Simulation summary

Q: What does HSE06 give for Hg_Al (15-fold site) in triclinic Al2 Fe3 Si3 (P1̄) (1 in every 8 substituted) (remark: doubtful: it includes the strain energy of another functional's geometry)?
A: The ΔE_sub is 2.86 eV.

Q: What does HSE06 give for rhombohedral Al2 Ga3 P2 Sb3 (R3m) (remark: doubtful)?
A: The calculated smallest direct gap is 0.247 eV.